Simulation summary

At the vdW-DF-C09 level, Hg6As3PCl4 [P1] (remark: doubtful: it includes the strain energy of another functional's geometry) shows a mixing energy relative to Hg3As2Cl2 and Hg3P2Cl2 in the P-1 structure of 3.752 meV/atom.